- low-cristobalite SiO2(101) with 4.9 single silanol groups per square nanometre, reaction O-H* + SbCl3 → O-SbCl2* + HCl (first ligand exchange), 1.63 nm² simulation cell: HSE06-D3(BJ)//r²SCAN+rVV10 (remark: not checked against measurements) adsorption energy prior to reaction, negative for binding -0.80 eV, energy change on going from the separated reactants to the separated products 0.10 eV, reaction energy at the most stable site found, from separated reactants to separated products -0.12 eV, reaction energy to the adsorbed product state, referenced to the separated reactants, before desorption -0.23 eV, desorption energy of the gaseous product 0.34 eV
- hydroxylated anatase TiO2(001) with 4.7×10¹⁴ cm⁻² terminal OH groups, reaction OH* + HCOOH → O2CH* + H2O (surface group's replacement), 1.28 nm² simulation cell: r²SCAN+rVV10 (remark: not checked against measurements) adsorption energy prior to reaction, negative for binding -0.89 eV, energy change on going from the separated reactants to the separated products -0.03 eV, reaction energy to the adsorbed product state, referenced to the separated reactants, before desorption -0.71 eV, desorption energy of the gaseous product 0.68 eV
- zinc-blende ZnS(110) surface at a H2S coverage of one per top Zn, with one third of the H2S present as SH + H, reaction S-H* + ZnEt2 → S-ZnEt* + C2H6 (first ligand exchange), 1.22 nm² simulation cell: r²SCAN+rVV10 (remark: not checked against measurements; the reference surface relaxed to a lower form) adsorption energy prior to reaction, negative for binding -0.73 eV, energy change on going from the separated reactants to the separated products -2.22 eV, reaction energy at the most stable site found, from separated reactants to separated products -2.61 eV, reaction energy to the adsorbed product state, referenced to the separated reactants, before desorption -2.47 eV, desorption energy of the gaseous product 0.25 eV
- amorphous Si3N4 with 4.3 NH2 and 4.3 NH per nm², etch step (*N)2(*NH)Si(NH2) + HF(g) → (*N)2(*NH)SiF + NH3(g) (HF replacing NH2), at the Si that starts bonded to N at 1.71, N at 1.71, N at 1.81 and N at 1.85 Å, whose 1.71 Å bond breaks, 1.16 nm² cell: RPBE//r²SCAN+rVV10 (remark: not checked against measurements; a proton is already shared or passed in the adsorbed state; one patch of a glass that a learned potential made; one site of one small amorphous model; the surface is metastable, as it has a lower form) pre-reaction adsorption energy (negative = favorable) -0.54 eV
- hydroxylated bixbyite In2O3(111), with 3.4 bridging OH per nm², reaction O-H* + InEt2(hmds) → O-InEt2* + SiMe3(NHSiMe3) (first ligand exchange; hmds = bis(trimethylsilyl)amido), 1.78 nm² cell: HSE06-D3(BJ)//r²SCAN+rVV10 (remark: not checked against measurements) adsorption energy prior to reaction, negative for binding -2.24 eV, energy change on going from the separated reactants to the separated products -0.14 eV, reaction energy at the most stable site found, from separated reactants to separated products -1.51 eV, reaction energy to the adsorbed product state, referenced to the separated reactants, before desorption -2.09 eV, desorption energy of the gaseous product 1.95 eV
- otherwise adsorbate-free AlAs(110) surface, reaction AsH2C(CH3)3(g) + CH3* → AsHC(CH3)3* + CH4(g) (exchange with a surface group; the molecule's H atom bonds to the surface group's C atom, and the rest of the molecule stays on the surface) at a surface Al atom, As-H at a neighbouring site, 1.36 nm² periodic surface cell: HSE06-D3(BJ)//r²SCAN+rVV10 (remark: not checked against measurements) adsorption energy prior to reaction, negative for binding -1.56 eV, energy change on going from the separated reactants to the separated products -0.92 eV, reaction energy at the most stable site found, from separated reactants to separated products -1.02 eV, reaction energy to the adsorbed product state, referenced to the separated reactants, before desorption -1.23 eV, desorption energy of the gaseous product 0.31 eV
- pristine CuO(111) surface, ligand transfer O* + Hacac → O-H* + acac*, which hands acac to a top Cu atom (originally bonded to 3 O), in-plane supercell area: 1.39 nm2: rev-vdW-DF2//r²SCAN+rVV10 (remark: not checked against measurements; its electronic state is in doubt; r2SCAN+rVV10 distorts this crystal's cell) pre-reaction adsorption energy, negative for a bound state -0.82 eV, reaction energy ΔEr from the isolated reactants to the product -1.22 eV
- clean AlN(000-1) with a 2×2 Al-adatom reconstruction, reaction B(C2H5)3(g) → B(C2H5)2* + C2H5* (dissociative adsorption; B(C2H5)2 goes to the N rest atom and C2H5 to the Al adatom) at an adatom and the nearest rest atom (bare Al and bare N), 1.00 nm² simulation cell: ωB97M-V//r²SCAN+rVV10 (remark: not checked against measurements) adsorption energy prior to reaction, negative for binding -1.82 eV, overall reaction energy, from the separated reactants to the product -3.45 eV
- (110) facet of CuCl, ligand transfer Cl* + Hacnac → acnac* + HCl (acnac = 4-iminopent-2-en-2-olate), which hands acnac to a top Cu atom (originally bonded to 3 Cl), in-plane supercell area: 1.60 nm2: RPBE//r²SCAN+rVV10 (remark: not checked against measurements; other bonds change too; the whole slab distorted, so it may not be the real surface) pre-reaction adsorption energy, negative for a bound state 0.17 eV
- Ge(110), with one H on each top Ge atom, etch step (*Ge)(*GeH)2GeH + CF2(g) → (*Ge)(*GeH)GeH-CF2-*GeH (CF2 inserting into the Ge-Ge chain bond), 1.36 nm² cell: RPBE//r²SCAN+rVV10 (remark: not checked against measurements) pre-reaction adsorption energy (negative = favorable) 0.07 eV, energy of the product state with respect to the non-interacting reactants -0.50 eV
- a-HfO2 with an areal fluorine density of 6.7×10¹⁴ cm⁻², ligand transfer F* + BBr3 → Br* + BFBr2, which hands Br to a top Hf atom (originally bonded to 5 F and 1 O), in-plane supercell area: 1.19 nm2: HSE06-D3(BJ)//r²SCAN+rVV10 (remark: not checked against measurements; one patch of a glass that a learned potential made; the surface is metastable, as it has a lower form) pre-reaction adsorption energy, negative for a bound state -1.51 eV, energy change of reaction, separated reactants to products after desorption -0.50 eV, reaction energy to the adsorbed products, referenced to the separated reactants, excluding desorption -0.67 eV, product desorption energy 0.18 eV
- otherwise hydrogen-terminated diamond(110), reaction H(g) + NH2* → NH* + H2(g) (abstraction by a radical) at a surface C atom, C-H at a neighbouring site, 1.07 nm² periodic surface cell: HSE06-D3(BJ)//r²SCAN+rVV10 (remark: not checked against measurements) adsorption energy prior to reaction, negative for binding -0.02 eV, energy change on going from the separated reactants to the separated products -0.31 eV, reaction energy to the adsorbed product state, referenced to the separated reactants, before desorption -0.39 eV, desorption energy of the gaseous product 0.07 eV
- otherwise H-terminated Si(110), reaction AsH3(g) → AsH2* + H* (dissociative adsorption) at two top atoms that face each other across a trough (bare Si and bare Si), 1.25 nm² simulation cell: HSE06-D3(BJ)//r²SCAN+rVV10 (remark: not checked against measurements) adsorption energy prior to reaction, negative for binding -0.37 eV, overall reaction energy, from the separated reactants to the product -2.81 eV
- otherwise H-covered GaN(0001), reaction GeH4(g) + NH2* → NH(GeH3)* + H2(g) (exchange with a surface group; the two bonds swap partners) at a surface Ga atom, H on three top atoms in four, a neighbouring Ga bears H, 1.05 nm² cell: RPBE//r²SCAN+rVV10 (remark: not checked against measurements; the surface rearranged as it relaxed) adsorption energy prior to reaction, negative for binding 0.02 eV, energy change on going from the separated reactants to the separated products 0.43 eV, reaction energy to the adsorbed product state, referenced to the separated reactants, before desorption 0.47 eV, desorption energy of the gaseous product -0.04 eV
- clean In0.5Ga0.5As(110), etch step *In + *AsH2 + HF(g) → *In-F + AsH3(g) (HF turning AsH2 into AsH3, with its F going to In; once the site has reacted with 2 HF), lateral cell size: 1.46 nm²: RPBE//r²SCAN+rVV10 (remark: not checked against measurements; the alloy is an ordered stand-in) pre-reaction adsorption energy (negative = favorable) -0.06 eV, ΣE(isolated products) − ΣE(isolated reactants) -0.02 eV, E(adsorbed products) − E(separated reactants) -0.27 eV, desorption energy of the gas-phase product 0.26 eV
- Si0.5Ge0.5(100)(2×1) with one Cl per dimer atom, etch step H(g) → H (on its neighbour Si), with the surface's Si-Si parted (the first reaction of H• near the Si-Si back bond of (*Ge)(*GeCl)(*Si)SiCl), in-plane supercell area: 1.22 nm2: HSE06-D3(BJ)//r²SCAN+rVV10 with a ωB97M-V cluster correction (remark: not checked against measurements; one random arrangement of the alloy) pre-reaction adsorption energy, negative for a bound state -0.02 eV, reaction energy ΔEr from the isolated reactants to the product -0.96 eV